Computed values

compound; space group; functional; atomic volume [Å³/atom]
rhombohedral RhAl; R3̄m, rhombohedral; PBEsol; 13.8
rhombohedral SrAl₂SnO₆; R32, rhombohedral; SevenNet-0 (machine-learned potential); 10.7